| Formula | Space group | Functional | Result |
|---|---|---|---|
| Rb2LiVI6 | C2/m | r²SCAN+U+rVV10 | formation energy relative to the convex hull 36 meV atom⁻¹; mass density 4.47 g/cm3; heat of formation with spin-orbit effects included -1.155 eV/atom |
| Ag₃In₄ | P6/mmm | r2SCAN | ⟨V_Bader⟩(Ag) 19.7 Å3; ⟨V_Bader⟩(In) 23.2 Å3 |
| CuInHfTe2Se | Cmcm | r²SCAN+rVV10 | first-neighbor distance r(Cu–Se) 2.43 Å; first-neighbor distance r(Cu–Te) 2.57 Å; first-neighbor distance r(Hf–Se) 2.72 Å; first-neighbor distance r(In–Se) 3.20 Å |
| Cs₃As₂F₉ | P-3m1 | r²SCAN shifted to the HSE06 gap | real part of the refractive index at 589 nm with the electric field perpendicular to c 1.62; RI at 589 nm (along c) 1.57 |